First-principles data

At the r²SCAN level, the CoZr4N2(130) surface [Cmcm] (remark: on (130), with the saddle 0.03 eV below the gas) shows a DFT-r2SCAN reaction barrier for H2 dissociation starting from the free molecule and clean surface of 0 eV.
At the r²SCAN level, W2Li3N5 [I41] shows a calculated density of 5.62 g cm⁻³, an energy relative to competing phases of 124 meV/atom and a cohesive energy (E_coh) of 5.11 eV per atom.
According to r2SCAN+U, TiMg7Cu16O32 [C2] has a bulk modulus B of 86 GPa.
At the r2SCAN, against HSE06's band edges level, a Pt dopant on a B site in c-BN shows a donor level below the CBM of 3.44 eV, an acceptor level above the VBM of 3.53 eV and a depth of the defect's deepest level from the nearer band edge of 2.35 eV.